First-principles data

1. Pd3V2S8 (P-3m1): r²SCAN+rVV10 mean on site force constant (Pd) 159 N/m, mean on site force constant (V) 420 N/m, mean on site force constant (S) 169 N/m